Calculated properties

crystal, symmetry, case, method, remark, result
clean copper (111) surface, -, "full inhibitor layer of butyl(dimethylamino)dimethylsilane (bound by SiMe2(nBu)(NMe2) → SiC8H20N* + ½ H2), 1.3 molecules per nm² in a 1.48 nm² surface cell", r2SCAN+rVV10, -, electronic work function (eWF) 3.42 eV
cubic iridium, Fm-3m, "freestanding nanowire (growth direction [100], diameter 1 nm), 21 atoms/cell", PBEsol on rescaled r2SCAN geometries, this method missed its lab check on elements' work functions, workfunction ϕ 5.22 eV